Calculated properties

r2SCAN+rVV10 with HSE06 band edges predicts that the R-3m MgCN2 (01-12)/R-3 NiTiO3 (10-11) interface has a VBO (film relative to the substrate) of 0.19 eV and a CBO (film relative to the substrate) of 1.05 eV. r2SCAN+rVV10 with HSE06 band edges gives Pnma LaLuO3(001) on Fddd InOF(101) a VBO (film relative to the substrate) of 1.06 eV and a CBO (film relative to the substrate) of 4.47 eV.